Computed values

According to PBE+D3(BJ), MoRe₂Te₈W (space group Pm, No. 6) has an average bond length from W to its 8 closest atoms of 2.783 Å and an average bond length from Re to its 8 closest atoms of 2.768 Å.